Calculated properties

r2SCAN predicts that the (111) CsAg3Se2 surface (#12) (remark: perhaps lowered by a distortion) has a γ_surf of 0.26 J m-2. HSE06 gives CdZnTe2 (#122) a calculated energy band gap of 1.81 eV. r2SCAN+DMFT at 600 K with a fixed double counting gives Co7NiSi16 (#225) a magnetic-ion contribution to the states at the poorer edge of the DMFT gap (0 if there is no gap or a wide band sets it) of 0.00 %. r2SCAN predicts that Ba4OF6 (P-42m) has a volume per atom of 21.4 Å³ per atom.